Simulation summary

| formula | symmetry | case | theory | remark | result |
|---|---|---|---|---|---|
| MoP | No. 187 | V in solid solution, rich limits set by the pure elements or spontaneous vacancies, ignoring other compounds | optB86b-vdW on r2SCAN geometries | the same calculation in r2SCAN missed its lab check | Q (V_Mo mechanism, equilibrium, Mo-rich, from the most stable site) 6.18 eV; activation energy for Mo-vacancy-mediated diffusion at equilibrium under P-rich conditions, referenced to the most stable site 4.81 eV |
| MoC | No. 187 | Mg in solid solution, rich limits set by the pure elements or spontaneous vacancies, ignoring other compounds | optB86b-vdW on r2SCAN geometries | the same calculation in r2SCAN missed its lab check | Q (V_Mo mechanism, equilibrium, Mo-rich, from the most stable site) 8.48 eV; activation energy for Mo-vacancy-mediated diffusion at equilibrium under C-rich conditions, referenced to the most stable site 8.03 eV |